Calculated properties

Calculations on Li3AgSn2O6 (P2_1) with WC (remark: doubtful: it includes the strain energy of another functional's geometry) yield a ΔEf of -1.42 eV/atom.
Calculations on ordered Sn0.5Si0.5O2 (Pnc2) with optB86b-vdW yield a ΔEf of -2.24 eV/atom.
Calculations on Cu2Ni4Sn3Sb3 (R32) with DFT-PBEsol yield a ΔEf of -0.23 eV/atom.
Calculations on Ti2AuH2 (I4/mmm) with RPA@r2SCAN yield a ΔEf of -0.41 eV/atom.
With RPA@r2SCAN, we obtain for Sc2WB6 (P6/mmm) a ΔEf of -0.79 eV/atom.
Calculations on HgPb2Sn2Te5 (Imm2) with DFT-r2SCAN yield a ΔEf of -0.30 eV/atom.
Calculations on W2TaB2 (P4/mbm) with DFT-HSE06 yield a ΔEf of -0.42 eV/atom.
Calculations on Nb3Co2In3 (P-62m) with DFT (LDA) (remark: doubtful) yield a ΔEf of -0.09 eV/atom.
Calculations on KNbSe2 (P63/mmc) with DFT-r2SCAN yield a ΔEf of -1.18 eV/atom.
With DFT-PBEsol, we obtain for Sr2SnSe3 (P-3m1) a ΔEf of -1.49 eV/atom.
With GAM, we obtain for NbIrZn (P-6m2) a ΔEf of -0.22 eV/atom.
Calculations on Mg2Cd5Se2Te5 (R3m) with DFT-PBEsol yield a ΔEf of -0.57 eV/atom.